First-principles data

CH3/Si(111) at full coverage, one CH3 per surface Si atom, one impact of a neutral 25 eV Ar atom, incident along the surface normal, aim point 0.1 Å from the topmost Si, trajectory 0.96 Å from one H (2.3 Å above the top) and 0.99 Å from another H (2.3 Å above the top), T = 0 K
functional: r²SCAN
remark: not checked against measurements; a longer run might end differently; one trajectory, not a mean
lasting energy change (of the relaxed slab and whatever left it, at rest, over the untouched slab and the free projectile): 6.19 eV

fluorinated monoclinic HfO2(-111) surface with 18.3 F atoms per nm², one impact of a neutral 25 eV Ne atom, 0° incidence (along the normal), aimed 0.1 Å from the top Hf atom, passing an F 1.8 Å above the top at 0.54 Å and an Hf at the top at 0.10 Å, slab temperature 0 K
functional: r²SCAN
remark: not checked against measurements; one trajectory, not a mean
lasting energy change (of the relaxed slab and whatever left it, at rest, over the untouched slab and the free projectile): 2.44 eV